Mg5LaAg4 in P4/mmm, (110) surface, 9.3 Å film
functional: r2SCAN meta-GGA
surface energy: 0.86 J/m²

niobium cobalt phosphide (NbCoP) in Pnma, (100) face, 9.1 Å slab
functional: MACE-MPA-0 (machine-learned potential)
surface energy: 2.56 J/m²

VCr2Mn in F-43m, (110) surface, 8.0 Å film
functional: rMS-RPBEl
remark: doubtful: it includes the strain energy of another functional's geometry
surface energy: 3.32 J/m²

cesium rubidium lanthanum fluoride (CsRb2LaF6) in C2/m, (010) face, 10.5 Å slab
functional: r2SCAN meta-GGA
surface energy: 0.24 J/m²